Simulation summary

r²SCAN+rVV10 gives a Cl atom (in AlCl2; bonded to Al, and to Cu of the surface) of the adsorbed product of the step AlCl3 → AlCl2* + Cl* on clean Cu(111) (at a coverage of 1.14/nm²) (remark: the product may have lower forms) a r(Cl-Al) of 2.18 angstrom, a d(Cl–Cu_surf) of 2.59 angstrom and a vertical distance above the highest heavy atom of the adsorbate-free surface of 2.7 angstrom.